Calculated properties

RPBE//r²SCAN+rVV10 gives the reaction TiCl4 → TiCl2* + Cl* + Cl* (in which further bonds part too) on clean (110) surface of molybdenum (1.12 nm² supercell) (remark: not checked against measurements; other bonds change too) a reaction energy (from the separated reactants to the adsorbed products) of -1.94 eV.
optB88-vdW//r²SCAN+rVV10 predicts that the reaction O-H* + MoCl5 → O-MoCl4* + HCl at a full inhibitor layer of trimethoxy(phenyl)silane (bound by SiPh(OMe)3 + H* → SiC8H11O2* + CH4O; 2.1 per nm²) on amorphous SiO2 with 4.1 OH per nm² (1.45 nm² cell) (remark: not checked against measurements; one patch of a glass that a learned potential made; the slab has a lower form) has a reaction energy (from the separated reactants to the separated products) of 0.30 eV.